Simulation summary

compound  symmetry  functional  DOS within ~0.2 eV of E_F [states/eV per atom]
cubic Zr2Pt6B  Fm-3m  AM05  1.103